{"compound": "tantalum trialuminide", "space_group": "#139", "system": "Ta self-interstitial, D022 structure", "method": "r²SCAN", "remark": "not checked against measurements; its lowest form is Ta on Al's site plus Al interstitial", "ΔVm (c axis) [Å^3]": 6.8, "Vineyard attempt frequency along c [THz]": 58, "unstable-mode frequency (magnitude) at the saddle point for diffusion along [001] [THz]": 4.4}
{"compound": "baddeleyite-type hafnium dioxide", "system": "Mn at an interstitial site, in the lowest form on its migration path", "method": "r²SCAN", "remark": "not checked against measurements", "defect relaxation volume in charge state +2 at EF = E_VBM [Å^3]": 6.7, "relaxation volume of the defect with charge +2, electron chemical potential at the CBM [Å^3]": 8.5}
{"compound": "amorphous SiO2 with 4.1×10¹⁴ OH/cm²", "system": "reaction [C2H3O2]* + Hf(NMe2)4 → NMe2* + [C2H3O2]Hf(NMe2)3 (Hf(NMe2)4 = tetrakis(dimethylamido)hafnium) at a full inhibitor layer of acetic acid (bound by AcOH + OH* → C2H3O2* + H2O; 3.4 per nm²), 1.45 nm² cell, gas at 10 Pa", "method": "transition-state theory on rev-vdW-DF2//r²SCAN+rVV10", "remark": "not checked against measurements; from a constrained structure, not a true saddle; one patch of a glass that a learned potential made; the slab has a lower form; with estimated vibrations", "log10 of the net rate per site in s⁻¹ at 150 °C, for this reaction in the absence of competing ones": 0.7, "log10 of the net rate per site in s⁻¹ at 250 °C, for this reaction in the absence of competing ones": -0.5, "log10 of the net rate per site in s⁻¹ at 350 °C, for this reaction in the absence of competing ones": -1.2}
{"compound": "InGaZnO4 with an amorphous structure", "system": "In atom (neighbours O at 2.09, 2.14, 2.17, 2.32 and 2.41 Å; H at 1.90 Å; nearest metal Zn at 3.05 Å; 1.9 Å from the defect) at interstitial H (charge -1; as H on metal; nearest metals In at 1.9 Å, Zn at 2.1 Å, Ga at 2.1 Å, Zn at 2.3 Å and In at 3.1 Å)", "method": "r²SCAN", "remark": "not checked against measurements; a learned potential made the glass; usually not the lowest form at this charge; without the cell's charged background, about 0.2 eV higher per unit of positive charge; with the core hole its sign may differ", "initial-state In 1s core-level binding energy shift relative to the In average in the defect-free film [eV]": 0.11, "ΔEB(In 1s, initial state) with respect to the same site in the defect-free cell [eV]": -0.18}